| crystal | case | method | remark | thermodynamic energy threshold E_thr at 0 K [eV] |
|---|---|---|---|---|
| process PdI2(g) + e⁻ → PdI(g) + I⁺(g) + 2e⁻ | - | r²SCAN-D4//ωB97X-D3(BJ) | not checked against measurements; includes a large, rough spin-orbit shift | 12.24 |
| electron-impact ion-pair formation from gas-phase TaF(NH2) giving Ta(NH2)⁺ and F⁻ | - | PBE0-D3(BJ)//ωB97X-D3(BJ) | not checked against measurements; a ground state's spin is unsure | 9.98 |
| dissociative attachment process e + MoF3Cl2 → F⁻ + MoF2Cl2 in the gas phase | - | CCSD(T)//ωB97X-D3(BJ) | not checked against measurements; some of this molecule's thresholds have a large triples correction | 0.36 |
| process CH2ClBr(g) + e⁻ → CH2Cl(g) + Br⁺(g) + 2e⁻ | - | B2GP-PLYP-D3(BJ)//ωB97X-D3(BJ) | this method's mean absolute error is over its lab check's limit | 14.30 |
| process ZrH2Cl2(g) + e⁻ → ZrH2Cl(g) + Cl⁺(g) + 2e⁻ | - | B2GP-PLYP-D3(BJ)//ωB97X-D3(BJ) | not checked against measurements; a structure keeps a stray imaginary mode | 18.12 |
| dissociative attachment process e + SiHBrI → I⁻ + SiHBr in the gas phase | - | PBE0-D3(BJ)//ωB97X-D3(BJ) | not checked against measurements | -0.83 |
| gas-phase dissociative electron attachment e⁻ + LaCl2(SMe) → LaCl(SMe)⁻ + Cl | - | r²SCAN-D4//ωB97X-D3(BJ) | not checked against measurements | 4.28 |
| electron ionization of gaseous LuO with loss of a neutral oxygen atom to leave Lu⁺ + 2e⁻ | - | r²SCAN-D4//ωB97X-D3(BJ) | not checked against measurements | 12.99 |
| gas-phase dissociative ionization e⁻ + GeH2Me → GeH2⁺ (as loosely held pieces) + CH3 + 2 e⁻ | - | ωB97M-V//ωB97X-D3(BJ) | not checked against measurements | 10.83 |
| the gas-phase dissociative ionization e⁻ + Rh(C5Me5)(cod) → Rh(C5Me5)⁺ + cod + 2 e⁻ | cod: 1,5-cyclooctadiene | ωB97M-V//ωB97X-D3(BJ) | not checked against measurements | 9.23 |
| the gas-phase ion-pair formation e⁻ + Ir(acac)(CO)2 → Ir(CO)2⁺ + acac⁻ + e⁻ | acac: acetylacetonato | r²SCAN-D4//ωB97X-D3(BJ) | not checked against measurements; a ground state's spin is unsure | 10.50 |
| gas-phase dissociative electron attachment e⁻ + Mg(NH2)(NEt2) → Mg(NEt2) + NH2⁻ | - | PBE0-D3(BJ)//ωB97X-D3(BJ) | not checked against measurements | 2.89 |
| the gas-phase dissociative electron attachment e⁻ + InMe2(NHtBu) → InMe2⁻ + NHtBu | - | r²SCAN-D4//ωB97X-D3(BJ) | not checked against measurements | 1.59 |
| the gas-phase dissociative electron attachment e⁻ + CMe4 → tBu + CH3⁻ | parent molecule: neopentane | r²SCAN-D4//ωB97X-D3(BJ) | not checked against measurements | 3.35 |
| dissociative attachment process e + PdF3 → F⁻ + PdF2 in the gas phase | - | ωB97M-V//ωB97X-D3(BJ) | not checked against measurements; a ground state's spin is unsure | -1.58 |
| gas-phase ion-pair formation e⁻ + SnCl2(SMe2) → SnCl(SMe2)⁺ + Cl⁻ + e⁻ | - | r²SCAN-D4//ωB97X-D3(BJ) | not checked against measurements | 6.70 |
| process MoCl2(OH)(g) + e⁻ → MoCl(OH)(g) + Cl⁺(g) + 2e⁻ | - | r²SCAN-D4//ωB97X-D3(BJ) | not checked against measurements | 17.26 |
| gas-phase dissociative ionization e⁻ + GeCl3(NHMe) → GeCl3 + NHMe⁺ (rearranged) + 2 e⁻ | - | r²SCAN-D4//ωB97X-D3(BJ) | not checked against measurements | 9.20 |
| the gas-phase dissociative ionization e⁻ + ZrCl3(NH2) → ZrCl2(NH2) + Cl⁺ + 2 e⁻ | - | r²SCAN-D4//ωB97X-D3(BJ) | not checked against measurements | 18.01 |
| the gas-phase ion-pair formation e⁻ + SiFBrI2 → SiBrI2⁺ + F⁻ + e⁻ | - | ωB97M-V//ωB97X-D3(BJ) | not checked against measurements | 10.24 |
| W(CO)2⁺ + NH3 + 2e⁻ channel in electron ionization of gas-phase W(CO)2(NH3) | - | CCSD(T)//ωB97X-D3(BJ) | not checked against measurements; a ground state's spin is unsure | 8.83 |
| process CF2Br(g) + e⁻ → CF2(g) + Br⁺(g) + 2e⁻ | - | r²SCAN-D4//ωB97X-D3(BJ) | not checked against measurements | 13.64 |
| process OsOCl4(g) + e⁻ → OsOCl3(g) + Cl⁺(g) + 2e⁻ | - | B2GP-PLYP-D3(BJ)//ωB97X-D3(BJ) | not checked against measurements | 15.41 |
| gas-phase ion-pair formation e⁻ + GeH(OMe) → Ge(OMe)⁺ + H⁻ + e⁻ | - | PBE0-D3(BJ)//ωB97X-D3(BJ) | not checked against measurements | 8.75 |